* borophosphosilicate glass (Si₂₈B₆P₄O₇₅, B:P:Si = 3:2:14), reaction Si-O + NH3 → Si-NH2 + H-O of one molecule with one Si-O bond, one site selected for a low-lying product, d(Si–O) = 1.65 Å, ∠Si–O–P = 137°, attacked Si with 4 O neighbors, leaving O with 1 P and 1 Si: r²SCAN+rVV10 (remark: the glass is a bond-switching model) zero-point correction to the energy of the molecule beside the bond before it reacts (relative to the free gas and the empty glass) 0.17 eV, zero-point correction to the reaction energy (from the free gas and the empty glass) 0.06 eV
* CH3CCH3 adsorbed on Co/Si-terminated CoSi(100): rev-vdW-DF2 shortest bond from adsorbate C to surface Co 2.05 Å, shortest bond from adsorbate H to surface Co 1.73 Å, shortest bond from adsorbate C to surface Si 1.89 Å, longest C-H bond length within the adsorbate 1.19 Å, longest C-C bond length within the adsorbate 1.51 Å
* loss of one H atom from adsorbed CH₃NH₂ to the surface, forming CH₃NH* and H*, on Al-terminated RuAl(100): RPBE//rev-vdW-DF2 (remark: the program warned about an electronic state) activation barrier from the adsorbed reactant 1.11 eV
* amorphous TiO₂ with 4.1×10¹⁴ OH/cm², reaction SiMe3(NMe2) → SiC5H15N(H)* (in which the surface's O-H bond parts, with what it took from the surface in brackets; SiMe3(NMe2) = (dimethylamino)trimethylsilane), cell footprint 1.46 nm², gas pressure set to 10 Pa: transition-state theory on optB88-vdW//r²SCAN+rVV10 (remark: r2SCAN+rVV10 missed its lab check on sticking probabilities; no saddle was found; one patch of a glass that a learned potential made; the product can fall back, so it assumes a further step that takes 1 s) log10 of the net rate per site in s⁻¹, ignoring competing reactions (150 °C) 4.2, log10 of the net rate per site in s⁻¹, ignoring competing reactions (250 °C) 1.1, log10 of the net rate per site in s⁻¹, ignoring competing reactions (350 °C) -1.5, log10 of the net rate per site in s⁻¹, ignoring competing reactions (450 °C) -3.3
* W(NtBu)2(NMe2)2 adsorbed on bare α-quartz SiO2(0001), closed by siloxane bridges, molecular adsorption, coverage 0.70 nm⁻²: RPBE-D3//r²SCAN+rVV10 (remark: not checked against measurements) adsorption energy (negative if bound) -0.78 eV
* AlN(0001) with Al on-top site coverages θ(OH) = 0.75 and θ(H₂O) = 0.25, band of the scissor of OH2 bonded to Al (the higher in wavenumber of 2 such; one mode per cell), slab model with a cell area of 1.0 nm²: DFT-PBEsol (remark: the slab has an unscreened polarization field) harmonic wavenumber 1518 cm-1
* hexagonal gallium nitride (GaN) [P6₃mc], wurtzite, [2-1-10] tension under constant 2 GPa hydrostatic tensile stress, other stress components relaxed, stress and strain relative to the hydrostatic state: DFT-PBEsol true tensile stress (at 1% tensile strain) 2.78 GPa, true tensile stress (at 2.5% tensile strain) 6.76 GPa, true tensile stress (at 5% tensile strain) 12.8 GPa, true tensile stress (at 7.5% tensile strain) 18.2 GPa, true tensile stress (at 10% tensile strain) 22.8 GPa, true tensile stress (at 12.5% tensile strain) 26.8 GPa
* am-Ga₂O₃, O atom (bonded to 3 Ga; 2.65 Å from the defect) (the highest in coupling of 3 such) at an O vacancy holding two H (charge +2; as one H on metal and a hydroxyl; the missing O was bonded to 3 Ga; nearest metals Ga at 1.8 Å, Ga at 1.9 Å, Ga at 2.4 Å, Ga at 3.1 Å and Ga at 3.5 Å): DFT-r2SCAN (remark: such values missed their lab check; a learned potential made the glass) quadrupole coupling C_Q of ¹⁷O 5.09 MHz, field-gradient asymmetry η 0.31
* an O vacancy in amorphous Ga-Zn oxide (Ga:Zn = 5:1), 174-atom sample no. 5, Fermi level at the conduction band minimum, against ½O2: DD-PBE0 (remark: a learned potential made the glass; not checked against measurements) formation energy at the most stable site (charge +2) 4.51 eV, formation energy at the most stable site (charge 0) 2.65 eV
* the reaction PH3* → PH2* + H* on Ni/Si-terminated NiSi(111): optB88-vdW//rev-vdW-DF2 (remark: the same calculation in rev-vdW-DF2 missed its lab check) activation barrier from the adsorbed reactant 0.41 eV, energy of the transition state relative to the gas-phase reactant -0.37 eV
* gaseous WI2, name: tungsten diiodide: r²SCAN-D4//ωB97X-D3(BJ) (remark: not checked against measurements) vertical ionization energy 7.62 eV, adiabatic ionization energy 7.58 eV, adiabatic electron affinity 2.30 eV
* non-polar orthorhombic (Pbcn) HfO2 with In on 12.5% of the cation sites and Nb on 12.5% of the cation sites, stress-free, one quasi-random Hf24In4Nb4O64 cell: r²SCAN+rVV10 (remark: not checked against measurements) shortest edge of the pseudocubic cell 4.886 Å, middle edge of the pseudocubic cell 5.197 Å, longest edge of the pseudocubic cell 5.725 Å
* slab model of the orthorhombic Pca21 Hf₀.₅Zr₀.₅O₂ (001) surface (free-standing, 6 cation layers), polar axis c, Hf and Zr in alternate planes, at +3% biaxial strain, bare, faces named by its polarization as cut: PBEsol on r²SCAN+rVV10 geometries (remark: not checked against measurements) energy of the equally strained crystal that it was cut from relative to the bulk monoclinic (P21/c) phase without strain 138.8 meV per cation
* θ-tantalum nitride, Mn_Ta center: DFT-PBEsol (remark: not checked against measurements) relaxation volume -2.9 Å³, local moment on the solute 2.6 μB, change in the total moment from the defect 2.1 μB, slope of the formation energy with tensile biaxial strain in the (001) plane 59 meV/%, slope of the formation energy with tensile strain under uniaxial stress along [100] 21 meV/%
* hexagonal ruthenium (Ru) [P6₃/mmc], cleavage fracture on a (0001) plane decorated with Sc_Ru substitutional defects, 1 Sc per 4 primitive in-plane unit cells (planar density 3.95 × 10¹⁴ cm⁻²), electrically neutral cell, fracture plane between layers 2.13 Å apart, Sc inside the crystal before fracture: DFT-r2SCAN Bader charge of Sc 1.48 e, shortest Sc-Ru distance 2.704 Å, expansion normal to the sheet 0.10 Å
* amorphous In-Ga-Zn oxide (In:Ga:Zn = 2:1:2), O atom (bonded to 1 In, 1 Ga and 2 Zn; to 1 In and 2 Zn without the defect; 2.63 Å from the defect) at interstitial H (charge -1; as H on metal; nearest metals In at 1.9 Å, In at 2.0 Å, Zn at 3.1 Å, Zn at 3.3 Å and Zn at 3.5 Å): LAK on r²SCAN geometries (remark: such values missed their lab check; a learned potential made the glass; usually not the lowest form at this charge; includes a lasting rearrangement of the glass; the sign means little, as η is near 1) quadrupole coupling C_Q of ¹⁷O -1.32 MHz